Calculated properties

orthorhombic ScAl2N3 (#62) / r2SCAN / atomic volume: 11 Å3/atom
rhombohedral Mn2CuBe7Al2 (#166) / r2SCAN / atomic volume: 10 Å3/atom
orthorhombic Ru2Cu4Si (#36) / r2SCAN / atomic volume: 12 Å3/atom
orthorhombic AlGe (#63) / r2SCAN / atomic volume: 20 Å3/atom
Tl4Bi3Sb (P-43m) / r2SCAN+rVV10 / atomic volume: 39 Å3/atom
SrCaZnGeS5 (Pbca) / r2SCAN / atomic volume: 23 Å3/atom
V3PdSb3 (P3112) / r2SCAN+rVV10 / atomic volume: 19 Å3/atom
monoclinic Ba3Mo2As4 (#8) / r2SCAN / atomic volume: 29 Å3/atom